Simulation summary

Within r²SCAN, TaW2Mo (F-43m) is found to have an electronic density of states N(EF) with SO coupling of 0.45 per eV per atom.
Within r²SCAN, rhombohedral Sc2InS (scandium indium sulfide) (R3m) is found to have an elastic constant C11 of 135 GPa, an elastic constant C12 of 40.0 GPa, an elastic constant C13 of 55.2 GPa, an elastic constant C33 of 149 GPa, an elastic constant C44 of 52.3 GPa and an elastic constant C14 of -5.5 GPa.